optB88-vdW//rev-vdW-DF2 predicts that the reaction AlH3* + CuI* → AlH3I* + Cu* on Cu(111) (remark: the same calculation in rev-vdW-DF2 missed its lab check; close to its periodic image, so may depend on the cell's size; the barrier may be too low, as DFT didn't follow the whole path; a lower minimum lies just before the saddle; no saddle was found on the path) has a top of the proposed energy profile, referenced to the individually adsorbed reactants of 0.32 eV. r2SCAN+rVV10//rev-vdW-DF2 predicts that the reaction between surface-bound Ta(NH)I₂ and one hydrogen adatom to give Ta(NH)I and HI, both adsorbed, on the N-terminated (101̄1) face of epsilon-phase TaN (remark: the same calculation in rev-vdW-DF2 missed its lab check; no saddle, and the path may rise further) has a top of the proposed energy profile, referenced to the individually adsorbed reactants of 2.97 eV. rev-vdW-DF2 predicts that the reaction H2O* + I* → HI* + OH* on Si-terminated NiSi2(111) (remark: this method missed its lab check; a lower minimum lies just before the saddle; no saddle was found on the path; the top lies below the separated reactants or products) has a top of the proposed energy profile, referenced to the individually adsorbed reactants of 0.17 eV. optB88-vdW//rev-vdW-DF2 predicts that the surface reaction MoBr(ads) + H(ads) → Mo(ads) + HBr(ads) on Mo(321) (remark: the same calculation in rev-vdW-DF2 missed its lab check; no saddle, and the path may rise further; the top lies below the separated reactants or products) has a top of the proposed energy profile, referenced to the individually adsorbed reactants of 1.95 eV. optB88-vdW//rev-vdW-DF2 gives the reaction Mo(NH2)Br2* + H* → Mo(NH2)Br* + HBr* on Mo/N-terminated β-Mo2N(001) (remark: the same calculation in rev-vdW-DF2 missed its lab check; close to its periodic image, so may depend on the cell's size; no saddle, and the path may rise further) a top of the proposed energy profile, referenced to the individually adsorbed reactants of 2.28 eV. RPBE//rev-vdW-DF2 gives the reaction HI* + O* → OH* + I* on Al/Co-terminated CoAl(110) (remark: no saddle was found on the path) a top of the proposed energy profile, referenced to the individually adsorbed reactants of 0.14 eV. rev-vdW-DF2 predicts that the reaction of IrH* with H* to form Ir* and H₂* on Si-terminated IrSi(011) (cell with b < a < c) (remark: this method missed its lab check; a stray imaginary mode, so a lower structure may lie near; a lower minimum lies just before the saddle; no saddle was found on the path) has a top of the proposed energy profile, referenced to the individually adsorbed reactants of 0.94 eV. optB88-vdW//rev-vdW-DF2 predicts that the reaction TiI* + H* → Ti* + HI* on Al-terminated γ-TiAl(110) (remark: the same calculation in rev-vdW-DF2 missed its lab check; no saddle was found on the path; the top lies below the separated reactants or products) has a top of the proposed energy profile, referenced to the individually adsorbed reactants of 2.55 eV. r2SCAN+rVV10//rev-vdW-DF2 predicts that RhH(PF₃)₂* + H* → Rh(PF₃)₂* + H₂* on Rh(111) (remark: the same calculation in rev-vdW-DF2 missed its lab check; a bond is so stretched that an adsorbate may be little more than its pieces; a ligand is bound by another atom than usual; the barrier may be far too high, as the path may not begin at the reactant's lowest pose; no saddle was found on the path; the slab's lower magnetic state isn't used) has a top of the proposed energy profile, referenced to the individually adsorbed reactants of 1.40 eV. optB88-vdW//rev-vdW-DF2 predicts that the reaction TiNI* + H* → TiN* + HI* on N/Ti-terminated TiN(100) (remark: the same calculation in rev-vdW-DF2 missed its lab check; no saddle, and the path may rise further; the top lies below the separated reactants or products) has a top of the proposed energy profile, referenced to the individually adsorbed reactants of 2.12 eV. RPBE//rev-vdW-DF2 predicts that the RhCl(PF₃)₂* + AlH₂* → Rh(PF₃)₂* + AlH₂Cl* step on the (110) surface of RhAl with mixed Al/Rh termination (remark: the barrier may be far too high, as the path may not begin at the reactant's lowest pose; no saddle was found on the path) has a top of the proposed energy profile, referenced to the individually adsorbed reactants of 0.76 eV. RPBE//rev-vdW-DF2 gives the surface reaction Al(C₂H₅)₃* + TaCl₅* ⟶ Al(C₂H₅)₃Cl* + TaCl₄* on the Al-terminated Al₃Ta(110) slab (remark: the program warned about an electronic state; close to its periodic image, so may depend on the cell's size; a lower path, on which other bonds change too, may exist; a much lower path may exist; no saddle was found on the path; further bonds break past the saddle) a top of the proposed energy profile, referenced to the individually adsorbed reactants of 1.93 eV. rev-vdW-DF2 predicts that the surface reaction AlH(CH₃)₂Cl* + RuCl(CO)₃* ⟶ Al(CH₃)₂Cl* + RuHCl(CO)₃* on the Al-terminated RuAl(100) slab (remark: this method missed its lab check; no saddle, as the path falls straight to the products) has a top of the proposed energy profile, referenced to the individually adsorbed reactants of 1.18 eV. r2SCAN+rVV10//rev-vdW-DF2 gives the reaction hfac* + CH3CH2OH* → Hhfac* + CH3CH2O* on Ru(0001) (Hhfac: hexafluoroacetylacetone (enol), hfac: hexafluoroacetylacetonate) (remark: the same calculation in rev-vdW-DF2 missed its lab check; a lower minimum lies just before the saddle; no saddle was found on the path) a top of the proposed energy profile, referenced to the individually adsorbed reactants of 0.09 eV. rev-vdW-DF2 predicts that the reaction TiCl* + H* → Ti* + HCl* on Si/Ti-terminated C54-TiSi2(131) (axes a < b < c) (remark: this method missed its lab check; freeing the products takes more than this barrier; no saddle, and the path may rise further; a reactant or product has no intact minimum) has a top of the proposed energy profile, referenced to the individually adsorbed reactants of 2.11 eV. rev-vdW-DF2 predicts that the reaction SiI* + H* → HI* + Si* on Si-terminated hexagonal MoSi2(10-11) (remark: this method missed its lab check; no saddle was found on the path) has a top of the proposed energy profile, referenced to the individually adsorbed reactants of 1.65 eV. r2SCAN+rVV10//rev-vdW-DF2 predicts that the reaction acac* + HI* → Hacac* + I* on Co(0001) (Hacac: acetylacetone (enol), acac: acetylacetonate) (remark: the same calculation in rev-vdW-DF2 missed its lab check; no saddle, as the path falls straight to the products) has a top of the proposed energy profile, referenced to the individually adsorbed reactants of 0.28 eV. RPBE//rev-vdW-DF2 predicts that HBr* + O* → OH* + Br* on W(110) (remark: no saddle, as the path falls straight to the products; the top lies below the separated reactants or products) has a top of the proposed energy profile, referenced to the individually adsorbed reactants of -0.01 eV. r2SCAN+rVV10//rev-vdW-DF2 predicts that the reaction HI* + O* → OH* + I* on Ru/Si-terminated CsCl-type RuSi(110) (remark: the same calculation in rev-vdW-DF2 missed its lab check; no saddle was found on the path) has a top of the proposed energy profile, referenced to the individually adsorbed reactants of 0.06 eV. r2SCAN+rVV10//rev-vdW-DF2 predicts that the surface reaction WBr* + H* → W* + HBr* on the Si-terminated tetragonal WSi₂(112) surface (remark: the same calculation in rev-vdW-DF2 missed its lab check; no saddle was found on the path; the top lies below the separated reactants or products) has a top of the proposed energy profile, referenced to the individually adsorbed reactants of 3.15 eV. rev-vdW-DF2 predicts that the elementary step ScBr* + H* ⟶ Sc* + HBr* on Al/Sc-terminated Al₃Sc(111) (remark: this method missed its lab check; no saddle, and the path may rise further) has a top of the proposed energy profile, referenced to the individually adsorbed reactants of 3.01 eV. r2SCAN+rVV10//rev-vdW-DF2 gives *NH₂ + *O → *NH + *OH on the mixed Ni/Si-terminated NiSi(111) surface (remark: the same calculation in rev-vdW-DF2 missed its lab check; no saddle was found on the path) a top of the proposed energy profile, referenced to the individually adsorbed reactants of 0.70 eV. optB88-vdW//rev-vdW-DF2 gives IrCl(CO)₃(a) + Zn(C₂H₅)(a) → Zn(C₂H₅)Cl(a) + Ir(CO)₃(a) on an Ir(111) surface (remark: the same calculation in rev-vdW-DF2 missed its lab check; no saddle, and the path may rise further) a top of the proposed energy profile, referenced to the individually adsorbed reactants of 0.00 eV. r2SCAN+rVV10//rev-vdW-DF2 predicts that the reaction HI* + O* → OH* + I* on Si-terminated MnP-type RhSi(011) (axes b < a < c) (remark: the same calculation in rev-vdW-DF2 missed its lab check; probably too high; no saddle, as the path falls straight to the products; the top lies below the separated reactants or products) has a top of the proposed energy profile, referenced to the individually adsorbed reactants of -0.02 eV.